Computed values

Crystal  Symmetry  Case  Method  Result
C7H9NO2Se  P1  -1.2% uniaxial strain along [001]  HSE06+D3  longest center-to-vertex distance in the N coordination polyhedron 1.026 Å; average Poisson strain 0.291 %
C6H6N2O2  Pna21  at 2 GPa  HSE06+D3  longest center-to-vertex distance in the N coordination polyhedron 1.347 Å; volumetric strain -9.446 %